- monoclinic Na2ZnSi3O8 (space group P2_1): r2SCAN maximum longitudinal piezoelectric stress coefficient 0.11 C/m², maximum longitudinal piezoelectric coefficient d_33* 1.5 pC/N, max. shear d coefficient 3.5 pC/N, abs(d_h) 1.1 pC/N, maximum longitudinal piezoelectric voltage coefficient g_33* 24.8 mV m/N, maximum k_t² 0.2 %